When AgPt(SO$_4$)$_2$ (space group C2/m) is calculated with r2SCAN meta-GGA, the mean Bader charge (Ag) is 0.83 e, the mean Bader charge (Pt) is 1.51 e, the mean Bader charge (S) is 4.01 e and the mean Bader charge (O) is -1.30 e.
We ran r2SCAN meta-GGA on NaSrRhH$_6$ (space group F$\bar{4}$3m) and found that its electrons per atom (filled shells, Rh 4d) is 8.4, its band centre from the valence band top (filled shells, Rh 4d) is -0.87 eV, its electrons per atom (filled shells, H 1s) is 1.3 and its band centre from the valence band top (filled shells, H 1s) is -1.64 eV.
When CsBa$_2$Ni$_2$H$_{11}$ (space group I4/mmm) is calculated with HSE06 hybrid DFT, the theoretical least direct gap is 1.11 eV and the theoretical band gap with spin-orbit coupling is 1.11 eV.
We ran r2SCAN shifted to the HSE06 gap on SrH$_2$ (space group P6$_3$/mmc) and found that its refractive index at 589 nm (across c) is 2.12 and its refractive index at 589 nm (along c) is 2.04.